Calculations on pyrite-type FeSe2 with hybrid DFT (HSE06) yield a calculated Eg (direct) of 1.58 eV.
Calculations on CFO3Tl3 [P6_3/m] with hybrid DFT (HSE06) yield a calculated Eg (direct) of 4.00 eV.
With hybrid DFT (HSE06), we obtain for Ba3CCu2N4 [P-4m2] a calculated Eg (direct) of 1.14 eV.
Calculations on matteuccite (NaHSO4·H2O) with hybrid DFT (HSE06) yield a calculated Eg (direct) of 7.46 eV.
Calculations on TiP2Se2S4 [Fdd2] with hybrid DFT (HSE06) yield a calculated Eg (direct) of 2.17 eV.
Calculations on ordered K2Se0.5S0.5 [P4/mmm] with hybrid DFT (HSE06) yield a calculated Eg (direct) of 3.10 eV.
With hybrid DFT (HSE06), we obtain for AlCuO2 [Fd-3m] a calculated Eg (direct) of 1.74 eV.
Calculations on langasite-type Ga2Ge4O14Sr3 with DFT (r2SCAN) yield a calculated Eg (direct) of 3.59 eV.
Calculations on half-Heusler NiSiTi with hybrid DFT (HSE06) yield a calculated Eg (direct) of 1.81 eV.
With hybrid DFT (HSE06), we obtain for BiInSSe2 [R3m] a calculated Eg (direct) of 1.72 eV.
Calculations on GeH2·NH3·H2O [P2_1] with hybrid DFT (HSE06) yield a calculated Eg (direct) of 3.79 eV.
With hybrid DFT (HSE06), we obtain for CsFPb2S2 [Cm] a calculated Eg (direct) of 1.93 eV.
Calculations on ordered SnBr1.5Cl1.5 [R3] with hybrid DFT (HSE06) yield a calculated Eg (direct) of 2.49 eV.
With hybrid DFT (HSE06), we obtain for NaNdTi2O6 [Pmn21] (remark: 4f levels left out) a calculated Eg (direct) of 3.91 eV.
Calculations on BBe3CuS5 [C222_1] with hybrid DFT (HSE06) yield a calculated Eg (direct) of 3.53 eV.
Calculations on SrCaSi [Pnma] with hybrid DFT (HSE06) yield a calculated Eg (direct) of 0.86 eV.